HfSi [Pnma] (0.2 at.% excess Si) was studied in PBEsol + dilute-defect thermodynamics (remark: the same calculation in r2SCAN missed its lab check on diffusion in compounds), where its E_a,eff(V_Hf, ∥b, 300 °C), formation + migration equals 4.24 eV, its E_a,eff(V_Si, ∥b, 300 °C), formation + migration equals 4.71 eV, its apparent b-axis diffusion activation energy at 300 °C, Hf antisite–vacancy complex mechanism, formation plus migration equals 12.51 eV, its effective activation energy for divacancy-mediated diffusion along the b axis at 300 °C (formation + migration) equals 5.76 eV and its effective activation energy for diffusion via Si interstitials along the b axis at 300 °C (formation + migration) equals 4.73 eV.
orthorhombic HfSi2 [Cmcm] (Hf-rich by 0.2 at.%) was studied in PBEsol + dilute-defect thermodynamics (remark: the same calculation in r2SCAN missed its lab check on diffusion in compounds; a lower path may exist), where its E_a^eff (V_Hf, a axis, 300 °C), formation + migration equals 8.20 eV, its apparent a-axis diffusion activation energy at 300 °C, Si antisite–vacancy complex mechanism, formation plus migration equals 10.22 eV, its Q_2V,eff (∥ a, 300 °C), E_f,2V + E_m,2V equals 5.07 eV and its Q_eff (E_f + E_m) for diffusion via Hf interstitials, ∥ a, 300 °C equals 5.66 eV.